hexagonal La2O3 [No. 164], lanthanum vacancy complexed with a hydrogen interstitial defect, charge -2, C1 but nearly Cs symmetry, local vibrational mode: the 2nd highest of 3, a bend or wag of H across its bond to O | r2SCAN meta-GGA | harmonic frequency: 629 cm-1 | harmonic vibrational frequency with ¹⁸O substituted for ¹⁶O at an O site 0.97 Å from the defect H atom: 627 cm-1